Simulation summary

| Compound | Space group | System | Functional | Remark | Result |
|---|---|---|---|---|---|
| InGaSTe | P-3m1 | -1% biaxial strain in the (0001) plane | BEEF-vdW | - | lowest zone-center optical phonon frequency (negative if imaginary) 17.80 cm-1 |
| trigonal Nb4V2C3 | P31m, #157 | - | optB88-vdW | - | computed band gap 0.00 eV |
| orthorhombic Si3GeS4Se4 | Imm2, #44 | - | HSE06+D3(BJ) | - | harmonic average of the effective mass of holes over crystal directions 0.901 mₑ; polycrystalline shear modulus in the Voigt-Reuss-Hill approximation 11.76 GPa; E_Hill 29.95 GPa; highest Γ-point phonon frequency of the simulation cell 603.2 cm-1; energy relative to the composition-weighted average of SiSSe and GeSSe in their Cmmm forms 1.729 meV atom⁻¹; VRH Poisson's ratio 0.274 |
| orthorhombic TaVGa2 | Amm2, #38 | - | PBEsol | - | lowest zone-center optical phonon frequency (negative if imaginary) 67.72 cm-1 |
| CsCl-type ScPd | - | - | LDA | - | density of states within about 0.2 eV of the Fermi energy 0.685 states/eV per atom; ⟨v_F⟩ 6.220 10⁵ m/s |
| Sr3OTe2 | P-3m1 | - | r2SCAN | - | average volume per atom 29.8 Å³ per atom |
| orthorhombic HfTa2NbC4 | Pmm2, #25 | - | PBEsol | - | Debye temperature (elastic) 620.5 K |
| Rb2LiSb | F-43m | - | PBEsol | - | formation enthalpy -0.34 eV per atom |
| Mg2Ge | Pnma | - | AM05 | doubtful: it includes the strain energy of another functional's geometry | total energy with respect to the Fm-3m structure 22.91 meV atom⁻¹ |
| CsTaOBrF3 | P1 | - | RS-DDH+SOC | - | computed band gap 5.58 eV |
| Zn3Sc2Os | P4/mmm | - | r²SCAN+SOC | - | average volume per atom 16.5 Å³ per atom |
| InAlSb2 | P3m1 | - | r2SCAN | - | average volume per atom 32.3 Å³ per atom |